Computed values

When atomic Br on Si-terminated Mo₃Si(110) with 7.4 Br per nm² preadsorbed (A = 1.35 nm²) is calculated with optB88-vdW//rev-vdW-DF2 (remark: the same calculation in rev-vdW-DF2 missed its lab check on clean surfaces), the ΔE_ads (negative for stable adsorption) is -1.81 eV and the ΔE_ads relative to the clean surface (positive = weaker adsorption) is 1.12 eV.